Crystal  Symmetry  System  Method  Remark  Result
Si(100) 2×1 with both atoms of every dimer bearing one H  -  etch step (*Si)SiCl3 + Cl(g) → *Si• + SiCl4(g) (Cl• breaking the last Si-Si back bond; once the site has reacted with 2 HCl), 1.18 nm^2 surface supercell  r2SCAN+rVV10  its electronic state is in doubt; the saddle covers only a later part of the step  zero-point correction to the activation barrier (from the start of the path) -0.01 eV
gas-phase reaction Si(NMe2)2(OiPr)2 → Si(NMe2)2(OiPr) + OiPr  -  -  PBE0-D3(BJ)  not checked against measurements  bond dissociation enthalpy at 298 K 491.6 kJ/mol; reaction entropy at 298 K and 1 bar 210 J/(mol K)
Ca-substituted polar orthorhombic ZrO₂ with Ca on 3.12% of cation sites, having compensating vacancies on 1.56% and uncompensated vacancies on 3.12% of its O sites  -  fully relaxed, single Zr₃₁CaO₆₁ SQS  DFT (r2SCAN)  not checked against measurements  lattice constant a 5.286 Å; lattice constant b 5.074 Å; lattice constant c 5.103 Å
bulk LaF3  P-3c1  etch reaction LaF3(s) + NH3(g) → LaF3(NH3)(g)  rev-vdW-DF2//r2SCAN+rVV10  only r2SCAN+rVV10 has a lab check's verdict  overall reaction energy per atom removed 3.02 eV